Simulation summary

Formula  Space group  System  Method  Cell volume per atom [A^3/atom]
Al2GaP2As  I4mm  -  PET-OMAD-S (machine-learned potential)  16.8
ZrTiCu  Cmmm  -  DFT-PBEsol  16.8
BeTl2SnTe4  Fmm2  -  PET-OMat-S (machine-learned potential)  32.1
TiNi4Au  F-43m  -  MACE-MPA-0 (machine-learned potential)  12.7
MgZn2O3  P3m1  ε_[11-20] = +1.2%, uniaxial  DFT-PBEsol  11.9
CuSn2Sb3  Cm  -0.5% biaxial strain in the (001) plane  DFT-r2SCAN  31.4
Pb2MgZnS4  Pmm2  -  DFT-r2SCAN  21.9
CaTiPb2O6  F-43m  -  DFT-PBEsol  13.2
Mn5Hg  Cmmm  -  DFT-PBEsol  12.3
Ag4AlGa3Te8  P1  -  DFT-PBEsol  28.9
YRhC  P42/mmc  -  DFT-PBEsol  16.0
Rb2ZnCdAs2  P-4m2  -  DFT-HSE06  28.3
Mg12Zn2In3Ga  P-6  biaxially strained by +1% in the (10-10) plane  DFT-PBEsol  21.1
LaFCl2  R3m  -  HSE06+D3  24.5
Cu4InSn2Sb  I4/mmm  -  DFT-PBEsol  19.1
CuAl6  I4/mmm  biaxially strained by -2.25% in the (001) plane  EAM (force field)  14.7